Calculations on F3O3Ta2 (Pmmn) with r2SCAN meta-GGA yield a net magnetic moment μ of 0.00 μ_B/atom.
With the DFT code's r²SCAN, for its lowest face, we obtain for Au3HPd (P4/nmm) a specific surface energy of 0.87 J m-2 and a work function of 5.18 eV.
With r2SCAN meta-GGA, we obtain for aluminum diboride (R-3m) an RMS Fermi velocity v_F,rms of 10.28 10⁵ m/s, an a-axis plasma frequency of 7.48 eV, a plasma frequency for light polarized along b of 7.48 eV and a plasma frequency ω_p along c of 8.36 eV.
Calculations on Na5(BrO3)4F·2H2O (I4) with r²SCAN+rVV10 yield a ΔH_f of -0.85 eV atom⁻¹.
Calculations on SbTe4 (R-3m) with rev-vdW-DF2 yield a calculated density of 6.55 g/cm³, a decomposition energy ΔE_d (compound minus competing phases) of 49 meV/atom and a Fermi-level density of states of 0.61 per eV per atom.
With r2SCAN meta-GGA, we obtain for Ca3Nb4O12Ta2 (Pmc21) a ΔH_f of -2.82 eV atom⁻¹.
With r2SCAN meta-GGA, we obtain for GeO4Sn (I41md) a ΔH_f of -1.79 eV atom⁻¹.
Calculations on InGeP (P3m1) (temperature: 300) with Boltzmann equation in PET-MAD, on a structure that the potential relaxed and DFT didn't yield a relative weight of the Wigner coherence term in κ_lat at 300 K (BTE with an ML interatomic potential) of 0.00 %, a relative weight of the four-phonon channel in the scattering of phonons that carry heat, from MLIP-based Boltzmann transport at 300 K of 15.0 %, a thermal-conductivity-weighted median phonon mean free path at 300 K from the BTE with a machine-learning interatomic potential of 279.2 nm, an a-axis lattice thermal conductivity at 300 K (BTE, machine-learned potential) of 31.37 W/(m·K), a bb component of the lattice thermal conductivity tensor at 300 K (BTE with MLIP force constants) of 31.37 W/(m·K) and a c-axis κ_lat at 300 K from Boltzmann transport with a machine-learned force field of 29.37 W/(m·K).
With r²SCAN+rVV10, we obtain for AsIn3MgSe4 (R3m) a bulk modulus of 27 GPa.
Calculations on NbReS6W (P1) with HSE06+D3 yield a calculated E_g of 1.22 eV.
Calculations on Hf2ONCl2 (R3m) with r2SCAN meta-GGA yield a transparency bandwidth above the lowest plasmon energy of 0.03 eV, a hyperbolic bandwidth of 0.46 eV, a chroma √(a*² + b*²) of 12, a CIE L* of 40, an a* (redness/greenness) of 12 and a yellowness (b*) of -3.
With Boltzmann equation in the hybrid HSE06, with O's mass set to 64, we obtain for delafossite CuO2Rh (temperature: 300, mass of: O, mass: 64.0) a relative coherence contribution to the lattice thermal conductivity at 300 K (BTE, HSE06, mass of one element modified) of 0.00 %, a relative contribution of four-phonon processes to the scattering of heat-carrying modes at 300 K, from the HSE06 Boltzmann transport equation with the atomic mass of one element modified of 11.0 %, a phonon mean free path at 50% cumulative lattice thermal conductivity at 300 K (BTE, HSE06, one element's mass changed) of 129.4 nm, an a-axis lattice thermal conductivity at 300 K (BTE, HSE06, atomic mass of one element modified) of 55.23 W/(m·K), a κ_L along b at 300 K (BTE, HSE06, one element's mass modified) of 55.23 W/(m·K) and a c-axis lattice thermal conductivity κ_l at T = 300 K from Boltzmann transport with the HSE06 hybrid functional and a modified mass for one element of 47.30 W/(m·K).
Calculations on LiRbSi2Te3 (R3c) with HSE06 hybrid DFT yield a calculated E_g of 1.94 eV.
Calculations on Au3Cu3Se8Ta2 (R3m) (temperature: 300) with r2SCAN meta-GGA yield a 4ph scattering rate Γ_4ph normalised by the total rate for heat-carrying modes at 300 K (BTE with r2SCAN force constants) of 38.2 % and a phonon MFP at 50% of cumulative κ_L at 300 K from the Boltzmann transport equation with r2SCAN of 11.6 nm.
With r2SCAN meta-GGA, we obtain for Al2CrMn5Si10 (P2) a largest atomic magnetic moment of 1.63 Bohr magnetons, a net magnetization of 0.00 T and a magnitude of the spin polarisation of the Fermi-level density of states of 0.00 %.
With r²SCAN with the gap of HSE06, with independent particles, we obtain for ClO4Sb2Y (P4212) (gap: HSE06, wavelength: 193, period: 100, width: 30, height: 150) a film n at 193 nm of 2.60 and an imaginary refractive index k of the film at 193 nm of 1.44.
With HSEsol, we obtain for scandium(III) sulfide (Cmc21) a high-frequency dielectric constant of 6.61, a frequency of the lowest-lying optic mode at the zone centre of 70 cm⁻¹ and a highest zone-centre vibrational frequency including the LO shift of 422 cm⁻¹.
With r2SCAN meta-GGA, we obtain for Ge4O11W (P-1) a net magnetic moment μ of 0.00 μ_B/atom.
With HSEsol, we obtain for HfGeS4 (Pnma) (remark: without LO-TO splitting) a highest optical phonon frequency at Γ of 453 cm⁻¹.
Calculations on TaMoO4 (I41md) with r²SCAN+U yield a calculated density of 7.85 g/cm³ and a decomposition energy ΔE_d (compound minus competing phases) of 11 meV/atom.
Calculations on CdSeTeZn (R3m) with r²SCAN+rVV10 yield an atomic volume of 28.2 Å³/atom.
Calculations on PPb (Fm-3m) with r2SCAN meta-GGA yield a ΔH_f of 0.13 eV atom⁻¹.
Calculations on orthorhombic silicon diselenide (Ibam) with r²SCAN+rVV10 yield a bulk modulus of 15 GPa.
With r2SCAN meta-GGA, we obtain for TiW7 (P4/mmm) a calculated density of 17.50 g/cm³, a decomposition energy ΔE_d (compound minus competing phases) of 0 meV/atom, an atomization energy per atom of 7.62 eV atom⁻¹ and a Fermi-level density of states of 0.35 per eV per atom.